| compound | symmetry | system | theory | remark | E_form [eV per atom] |
|---|---|---|---|---|---|
| CuAu-ordered AlGaN2 | P-4m2 | - | SevenNet-l3i5+D3(BJ) (machine-learned potential) | - | -1.07 |
| MoWN2 | P-6m2 | P-6m2 order with 8% unlike pairs | WC | doubtful: it includes the strain energy of another functional's geometry | -0.40 |
| Sn2AgAu | Imm2 | - | DFT-PBEsol | doubtful: it includes the strain energy of another functional's geometry | -0.11 |
| ZrHfIn2Si2 | P-3m1 | - | DFT-PBEsol | doubtful: it includes the strain energy of another functional's geometry | -0.06 |
| Y2Ge2O5 | P-3m1 | - | DFT-PBE | doubtful: it includes the strain energy of another functional's geometry | -2.11 |
| ZnCuSe2 | R3m | - | PET-OMat-S (machine-learned potential) | - | -0.39 |
| ZrSSe | - | 2D form | RPBE | - | -1.44 |
| CrTl2O2F | P-3m1 | - | PBE+U | - | -1.68 |